Calculated properties

We ran r2SCAN+rVV10 on polar orthorhombic (Pca21) HfO2 with Ca on 3.12% of the cation sites and W on 3.12% of the cation sites (stress-free, one Hf30CaWO64 SQS, monodomain, 1 = long axis, 3 = polarization direction with fluorite as the nonpolar reference) and found that its frozen-ion piezoelectric constant e33 is 0.62 C m⁻², its piezoelectric tensor component e33, internal-displacement contribution is -2.05 C m⁻² and its clamped-ion elastic modulus C33 is 451 GPa.

When Y-doped polar orthorhombic HfO2 (Pca2₁) with Y on 12.5% of cation sites, compensating vacancies on 3.12% of O sites, and the dopants filling adjacent cation planes normal to b in turn (zero external stress, Hf28Y4O62 periodic cell, one domain, index 1 for the long axis and 3 for the polar axis, pointing along P relative to fluorite) is calculated with r2SCAN+rVV10, the frozen-ion piezoelectric constant e33 is 0.49 C m⁻², the piezoelectric tensor component e33, internal-displacement contribution is -1.54 C m⁻² and the clamped-ion elastic modulus C33 is 435 GPa.

When polar orthorhombic Hf0.5Zr0.5O2 whose cation sites are 6.25% Gd and 3.12% Ge, with 1.56% of the O sites vacant to compensate (stress-free, one Zr15Hf14Gd2GeO63 SQS, monodomain, 1 = long axis, 3 = polarization direction with fluorite as the nonpolar reference) is calculated with r2SCAN+rVV10 (remark: functionals disagree widely), the frozen-ion piezoelectric constant e33 is 0.58 C m⁻² and the piezoelectric tensor component e33, internal-displacement contribution is -1.73 C m⁻².

We ran r2SCAN+rVV10 on wurtzite GaN doped with 4.17% Fe on the cation sites (0 GPa, Ga46Fe2N48 quasirandom supercell, single configuration, one polar domain) and found that its frozen-ion piezoelectric constant e33 is -0.90 C m⁻², its piezoelectric tensor component e33, internal-displacement contribution is 1.68 C m⁻² and its clamped-ion elastic modulus C33 is 460 GPa.

When polar o-HfO2 co-doped with cation-site Y (6.25%) and anion-site H (3.12%) (stress-free, one Hf30Y2O62H2 SQS, monodomain, 1 = long axis, 3 = polarization direction with fluorite as the nonpolar reference) is calculated with r2SCAN+rVV10, the frozen-ion piezoelectric constant e33 is 0.58 C m⁻², the piezoelectric tensor component e33, internal-displacement contribution is -1.93 C m⁻² and the clamped-ion elastic modulus C33 is 441 GPa.